First-principles data

| Compound | Symmetry | System | Method | Remark | Result |
|---|---|---|---|---|---|
| AlMe2Cl adsorbed on hydroxylated hexagonal La2O3(0001), with 10.0 OH per nm² | - | coverage 0.83 per nm², intact | HSE06-D3//r2SCAN+rVV10 | not checked against measurements; one of several forms of this termination; the surface is metastable, as it has a lower form | adsorption energy (against half a free [AlMe2Cl]2 molecule) -2.31 eV |
| CuAl2 | I4/mcm | free-standing 1.7 nm thick (100) film, 17 atomic layers, both faces Al-terminated and cut 1.09 Å above the next Al layer, 300 K, current along [001] | PBEsol on rescaled r2SCAN geometries | not checked against measurements | ballistic conductance per width 20.2 G₀/nm; ballistic conductance per cross-sectional area 0.919 ×10¹⁵ S/m²; ratio to the bulk's ballistic conductance per area 0.804; ratio to the bulk's conductivity (at the same constant relaxation time) 0.663 |